Computed values

A Pt_Al center in aluminum nitride (AlN) (charge -1, spin 1, about Cs symmetry, nucleus: Al with 4 N at 1.82 to 1.90 Å, 3.04 Å from the atom with the most spin, mean of 2 alike) was studied in r2SCAN on HSE06 geometries, where its ²⁷Al C_Q equals -4.99 MHz and its net unpaired spin inside the atomic Voronoi polyhedron equals 0.013 electrons. F on O's site next to Hf on Al's site in alpha-Al2O3 (R-3c) (charge -1, spin 1/2, about C1 symmetry, nucleus: Al with 5 O at 1.81 to 2.05 Å, 2.68 Å from the atom with the most spin) was studied in r2SCAN on HSE06 geometries, where its ²⁷Al C_Q equals -10.1 MHz and its net unpaired spin inside the atomic Voronoi polyhedron equals 0.134 electrons.